Calculated properties

[PBEsol] LiTaO3 (Cmcm), (010) surface plane, slab thickness = 15.1 Å: electron work function = 5.39 eV
[BEEF-vdW] Sc2Co3Cu2Au2 (Fmm2) (remark: doubtful: it includes the strain energy of another functional's geometry): formation enthalpy = -0.32 eV atom⁻¹
[r²SCAN] CaPtAs (P-6m2), (11-20) surface plane, slab thickness = 4.2 Å: electron work function = 3.89 eV
[TASK] Bi2SSeI2 (Pm), 2D sheet, 3 ML: theoretical E_g (direct) = 2.638 eV
[r²SCAN+SOC] Au4Ga3Sn3 (P3m1), neutral antisite Ga on the Au sublattice (site 2 of 4), 40-atom host supercell, chemical potentials taken from the elemental phases (remark: doubtful: it includes the strain energy of another functional's geometry): E_form = 0.74 eV
[mBEEF] LiLuTe2 (R-3m): theoretical energy band gap = 1.50 eV
[r²SCAN] HfTiAsP (P63mc), neutral Ti vacancy, 32-atom cell: density of states within about 0.4 eV of the Fermi energy = 0.408 states/eV per atom
[BEEF-vdW] SrFe2OSe2 (Pmmn), P replacing Se, on 1 of 8 sublattice sites (remark: not the ground state): ΔE_sub = 1.00 eV
[evGW0@r²SCAN] ordered ZnS0.875Se0.125 (P-4m2), Hg replacing Zn (site 3 of 4), doped with 12.5% mercury: theoretical max. energy gap near E_F = 2.506 eV, theoretical HOMO-LUMO energy gap ΔE_HL = 2.506 eV
[r²SCAN] LaAgSeSO8 (P3m1): V/N = 15.8 Å³/atom
[HSE06] Hg2Mo2O7 (P2/c), Pt replacing Hg, on 1 of 8 sublattice sites: a = 5.966 Å, lattice constant b = 3.964 Å, unit cell dimension c = 14.62 Å, mean distance between the dopant and the closest atom = 1.948 Å, atomic volume change ΔΩ/Ω_0 = -3.044 %
[r²SCAN] ordered Ge0.8Si0.2 (C2/m), neutral antisite Ge on the Si sublattice, silicon-rich, 30 atoms/cell: E_form = -0.03 eV
[HSE06] Ag4Hg2Sn2Se3STe4 (Cm): theoretical energy band gap = 0.18 eV
[r²SCAN] ordered Ge0.75Si0.25 (Pm): a = 6.856 Å, lattice constant b = 3.959 Å, unit cell dimension c = 12.98 Å
[SevenNet-l3i5 (machine-learned potential)] Zn2AlNO2 (Cmc21), Ga replacing Zn, on 1 of 12 sublattice sites: ΔE_sub = 0.51 eV
[r²SCAN] V4Mo4Cr (I4/mmm), (110) surface plane, slab thickness = 6.4 Å: electron work function = 4.74 eV
[MS-B86bl] MgNbIrNi (F-43m), Ru replacing Ir, on 1 of 8 sublattice sites (remark: doubtful: it includes the strain energy of another functional's geometry): ΔE_sub = 0.63 eV
[SevenNet-l3i5 (machine-learned potential)] Ti2Co7 (Fmmm): formation enthalpy = -0.23 eV atom⁻¹
[r²SCAN] Mg2Sc2Ag3 (R-3m), (0001) surface plane, slab thickness = 7.1 Å: density of states within about 0.2 eV of the Fermi energy = 0.694 states/eV per atom
[HSE06] TaVMo (P4/nmm), (100) surface, 4.7 Å film: theoretical energy band gap = 0.00 eV
[PBEsol] Sc2MnS4 (I41/amd), In substituting for Sc, 1 in 8 (remark: not the ground state): a = 7.414 Å, unit cell dimension c = 10.47 Å, average distance from the dopant site to its 6 nearest neighbors = 2.615 Å, atomic volume change ΔΩ/Ω_0 = 0.768 %
[PBEsol] Ag4Fe2Sn2Se7S (Pm) (remark: not the ground state): V/N = 24.9 Å³/atom
[r²SCAN] La4Ni3O8 (Fmmm), Cl replacing O (site 1 of 3), on 1 of 16 sublattice sites (remark: doubtful): ΔE_sub = 1.97 eV
[HSE06] wurtzite InP (P63mc), Re replacing In, on 1 of 18 sublattice sites: a = 4.145 Å, unit cell dimension c = 6.804 Å, average distance from the dopant site to its 4 nearest neighbors = 2.322 Å, atomic volume change ΔΩ/Ω_0 = -1.439 %
[optB88-vdW] NbMo3As6 (Cm), neutral antisite Nb on the Mo sublattice (next to 6 As, 3 Mo and 2 Nb), 30-atom simulation cell: density of states within about 0.4 eV of the Fermi energy = 0.434 states/eV per atom
[r²SCAN] BaAg2SiSTe3 (Cm), Ga replacing Si, on 1 of 4 sublattice sites: a = 8.866 Å, lattice constant b = 10.55 Å, unit cell dimension c = 6.670 Å, mean distance between the dopant and the closest atom = 2.258 Å, atomic volume change ΔΩ/Ω_0 = -1.094 %
[OFR2] Ni5Al (P-62m), Sn replacing Al, on 1 of 6 sublattice sites: density of states within about 0.4 eV of the Fermi energy = 1.354 states/eV per atom, spin polarization ratio near the Fermi energy = -23.38 %, net spin magnetization integrated over the cell = 6.03 μ_B, max. atomic spin moment m_s = 0.255 μ_B
[PBEsol] ZrNi2Si2 (I4/mmm), Ga replacing Si, doped with 25% gallium: density of states within about 0.4 eV of the Fermi energy = 0.677 states/eV per atom
[r²SCAN] MgScAu2 (Fm-3m): formation enthalpy = -0.79 eV atom⁻¹
[HSE06] Cs2CdGeTe4 (I-42m): theoretical E_g (direct) = 1.993 eV, hole effective mass m_h* harmonically averaged over directions = 0.572 m_0
[MS1] B2 PdAl (Pm-3m) (remark: doubtful): density of states within about 0.4 eV of the Fermi energy = 0.330 states/eV per atom
[HSE06] ordered In0.8Al0.2N (Cm): V/N = 14.3 Å³/atom